Task: estimate the LAK on r2SCAN geometries result for an O atom (bonded to 2 In and 1 Ga; to 2 In, 1 Ga and 1 Zn without the defect; 3.48 Å from the defect) at an O vacancy (charge 0; the missing O was bonded to 1 Ga and 2 Zn; nearest metals Zn at 1.4 Å, Zn at 1.6 Å, Ga at 1.6 Å, Zn at 3.5 Å and Ga at 3.6 Å) in a-InGaZnO₄ at a low density of 5.24 g/cm³ (remark: such values missed their lab check; a learned potential made the glass).
Answer: quadrupole coupling C_Q of ¹⁷O 2.95 MHz